Simulation summary

1. Ag3VO4 (I-42m): DFT-HSE06 computed direct gap Eg^dir 2.32 eV
2. orthorhombic antimony selenide (Pnma): DFT-HSE06 computed direct gap Eg^dir 1.43 eV [measured: smallest direct gap 1.17 eV (orthorhombic, 298 K)]